Simulation summary

With LDA, we obtain for a sheet of SbS2 (C2/m) (1 layer) an electron affinity χ of 3.56 eV.

Calculations on the (112̄0) facet of LuCuSi (No. 194) (4.1-Å-thick slab) with optB88-vdW yield an electron affinity χ of 3.98 eV.

Calculations on the (11-20) surface of Rb2O (R-3m) (8.3 Å film) with PBEsol yield an electron affinity χ of 1.51 eV.

With N12-SX, we obtain for a slab cut parallel to the (110) plane of SrCaSn (~11 Å thick, outermost Ca replaced by Pb) an electron affinity χ of 3.20 eV.

Calculations on a sheet of TiSnSe4 (P2/c) (1 layer) with HSE06+D3 yield an electron affinity χ of 5.26 eV.

With r2SCAN+D3(BJ), we obtain for an ultrathin sheet of Sn₃PtS₈ (No. 166) (2L) an electron affinity χ of 5.18 eV.

With HSE06@PBE, we obtain for a slab cut parallel to the (010) plane of KCNS (~13 Å thick, outermost S replaced by Se) an electron affinity χ of 1.40 eV.

Calculations on the (010) surface of Ag2SnSe3 (Cmc21) (7.3 Å film) with r²SCAN yield an electron affinity χ of 4.56 eV.

With AM05, we obtain for the (101̄1) facet of BaTa₂O₆ (No. 162) (10.7-Å-thick slab) an electron affinity χ of 2.39 eV.

With PBEsol, we obtain for a slab cut parallel to the (100) plane of K₂CdGeSe₄ (approximately 8 Å thick, indexed in the ordered unit cell, with Te on the outermost Se sites) an electron affinity χ of 3.74 eV.

Calculations on the (100) surface of MgSO4 (I-4) (13.1 Å film) with MS-PBEl yield an electron affinity χ of 2.63 eV.

Calculations on the (101̄1) facet of EuCd₂Sb₂ (No. 164) (10.7-Å-thick slab) with HSE06 (remark: doubtful) yield an electron affinity χ of 3.31 eV.

With LDA, we obtain for the (100) surface of CdHgZn3Se5 (Imm2) (8.2 Å film) an electron affinity χ of 4.54 eV.

With HISS+SOC, we obtain for the (100) surface of CaSnO3 (Pnma) (5.7 Å film) an electron affinity χ of 2.90 eV.

With PBEsol, we obtain for an ultrathin sheet of InSnTe an electron affinity χ of 4.47 eV.

Calculations on the (010) facet of Mg₂Cd₂STe₃ (No. 8) (4.4-Å-thick slab) with r2SCAN+D4 yield an electron affinity χ of 3.12 eV.